- BiSbS3 [Cm], 2D sheet, 2-layer slab: HSE06+D3(BJ) E_vac − E_CBM 5.0 eV
- MgZnO2 [P3m1], (11-20) surface, 4.9 Å film: GGA-PBEsol E_vac − E_CBM 3.5 eV
- ferroelectric LiNbO3 (11-20) surface [R3c], film 7.6 angstroms in thickness: DFT-LDA E_vac − E_CBM 4.7 eV; vs observed: LiNbO3 (R3c): electron affinity = 1.5 eV
- GeSe2, 2D sheet: GGA-PBEsol E_vac − E_CBM 4.4 eV
- SbVC2 [R3m], 2D sheet, 2-layer slab: DFT-LDA (remark: doubtful) E_vac − E_CBM 5.8 eV
- Ga2Al2P3As (010) surface [Cm], film 5.9 angstroms in thickness: HSE06@PBE E_vac − E_CBM 4.8 eV
- Cs2YAgF6 (110) surface [Fm-3m], film 6.6 angstroms in thickness: r2SCAN+D3(BJ) E_vac − E_CBM 2.8 eV
- B1 LiCl (110) surface, film 14.3 angstroms in thickness: HSE06+D3(BJ) E_vac − E_CBM 1.3 eV
- ScAlN2 (110) surface [P4/mmm], film 8.5 angstroms in thickness: GGA-PBE E_vac − E_CBM 2.2 eV
- rock-salt ZnO (001) surface, film 4.3 angstroms in thickness: GGA-PBE E_vac − E_CBM 4.5 eV; vs observed: ZnO (P63mc): electron affinity = 4.2 eV (approximate value)
- NaNO2 (010) surface [Imm2], film 8.2 angstroms in thickness: GGA-PBE E_vac − E_CBM 4.4 eV
- HInO2 (100) surface [Pmn21], film 6.6 angstroms in thickness: HSE06@PBE E_vac − E_CBM 4.7 eV
- CdZnS2 (11-20) surface [P3m1], film 4.0 angstroms in thickness: AM05 E_vac − E_CBM 3.3 eV
- 1T-HfS2 [P-3m1], 2D sheet, 3-layer slab: rev-vdW-DF2 E_vac − E_CBM 5.3 eV
- AlBSb2 (11-20) surface [R3m], film 4.0 angstroms in thickness: GGA-PBEsol E_vac − E_CBM 4.1 eV
- ScTeCl, sheet, under +1% of biaxial strain in its plane: GGA-PBEsol (remark: doubtful) E_vac − E_CBM 3.8 eV
- SnGeSi (11-20) surface [P3m1], H-terminated 4.2 Å slab: optB86b-vdW E_vac − E_CBM 3.2 eV
- wurtzite GaP (10-10) surface [P63mc], film 10.1 angstroms in thickness: GGA-PBE E_vac − E_CBM 3.8 eV; vs observed: GaP (cubic, F-43m): electron affinity = 3.8 eV
- MgCdSSe (11-20) surface [P3m1], film 12.5 angstroms in thickness: PBE0@PBE E_vac − E_CBM 3.4 eV
- TiPtGe2 (100) surface [Pmn21], film 3.7 angstroms in thickness: r2SCAN meta-GGA E_vac − E_CBM 4.3 eV
- TiS3 [P21/m], sheet, 3 layers: HSE06 hybrid DFT (remark: doubtful: the run may have ended in a false, metastable or unconverged electronic or spin state) E_vac − E_CBM 4.8 eV
- HfZrS4, sheet: GGA-PBE E_vac − E_CBM 5.2 eV
- 2H-AlP (11-20) surface, film 9.7 angstroms in thickness: GGA-PBEsol E_vac − E_CBM 4.0 eV
- MgHgS2 (11-20) surface [R3m], film 8.1 angstroms in thickness: HSE06@PBE E_vac − E_CBM 4.0 eV
- Cu2SO4 [Fddd], 2D sheet, 2-layer slab: PBE0+D3(BJ)-ATM E_vac − E_CBM 2.4 eV
- SnPt2S2Te4, 2D sheet: LAK E_vac − E_CBM 4.2 eV
- GeSi2N4 [P21/m], (010) surface, 7.4 Å film: WC E_vac − E_CBM 4.7 eV
- GaAl2N3 [P-3m1], (11-20) surface, 8.7 Å film: PBEsol+D3 E_vac − E_CBM 4.1 eV
- LaYO3 [P-3m1], (11-20) surface, 7.5 Å film: HSE06@PBE E_vac − E_CBM 1.1 eV
- 4H-SiC (10-10) surface, H-terminated 10.7 Å slab: BLYP E_vac − E_CBM 2.0 eV
- CdSnAs2 (11-20) surface [R-3m], film 4.0 angstroms in thickness: r2SCAN meta-GGA E_vac − E_CBM 3.9 eV; vs observed: CdSnAs2 (I-42d): electron affinity = 4.9 eV
- Al5PAs4 (100) surface [I-4], film 17.8 angstroms in thickness: r2SCAN meta-GGA E_vac − E_CBM 4.4 eV